{"formula": "magnesium vanadium oxide Mg15V2O18", "sg": "P-31m", "xc": "DFT-HSE06", "largest atomic moment [μB]": 1.52, "magnetisation [T]": 0.00, "lead of parallel spins over the best other order [meV per magnetic atom]": -66}
{"formula": "RbCuGeS3", "sg": "C2/c", "case": "elements: metals", "xc": "DFT-r2SCAN", "energy of the cheapest swap of two unlike atoms [eV]": 1.32}